formula & space group & case & method & remark & result \\
\hline
Bi3GaSe6 & R3m & - & vdW-DF3-opt2 & - & atomic volume 26.9 Å³ per atom \\
Zr$_{3}$Si$_{4}$C$_{7}$ & R3m, No. 160 & - & DFT-PBEsol & doubtful & electron effective mass m* 0.52 m₀ \\
Bi$_{3}$Sn & Pmm2, No. 25 & - & DFT (LDA) & - & computed energy band gap 0.00 eV \\
Ga$_{4}$NP$_{2}$As & I-42m, No. 121 & under +1.8% shear between [110] and [001] & PET-OMAD-S+D3(BJ) (machine-learned potential) & - & strain-induced change in total energy 1.301 meV atom⁻¹; σ$_{shear}$ 1.298 GPa \\
Cd$_{2}$Pb$_{2}$S$_{3}$Se & R-3m, No. 166 & - & DFT-PBEsol & - & Debye temperature Θ$_{D}$ from the average sound velocity 231.6 K \\
WNaCsCl$_{6}$ & P312, No. 149 & - & r2SCAN+rVV10 & - & atomic volume 32.7 Å³ per atom \\
Mn$_{2}$TiCrTa$_{2}$ & C2/m, No. 12 & - & DFT-PBEsol & without LO-TO splitting & highest-frequency Γ mode without LO–TO splitting 419 cm-1 \\
CdVPd2 & P4/mmm & on the lattice of MgVPd2 & HISS & - & mean density of states in a window of roughly ±0.2 eV centred on E$_{F}$ 0.415 states/eV per atom; Fermi velocity averaged over the Fermi surface 5.716 10⁵ m/s \\
W$_{5}$Mo$_{2}$ & R-3m, No. 166 & - & OFR2 & - & mean density of states in a window of roughly ±0.2 eV centred on E$_{F}$ 0.492 states/eV per atom \\
Be2SSe & I-42d & - & DFT-HSE06 & - & computed minimum direct band gap 3.712 eV \\
Al$_{2}$GaIn$_{3}$P$_{4}$As$_{2}$ & Cm, No. 8 & - & DFT-r2SCAN & - & density ρ 4.325 g/cm^3; mean nearest-neighbour distance 2.431 angstrom; a 21.02 angstrom; lattice parameter b 4.068 angstrom; c-axis lattice parameter 7.054 angstrom; β (conventional cell) 109.2 deg \\
Al$_{3}$RhIr$_{2}$ & Cmmm, No. 65 & - & DFT-r2SCAN & - & lowest zone-centre optic mode frequency (negative when imaginary) 112.1 cm-1 \\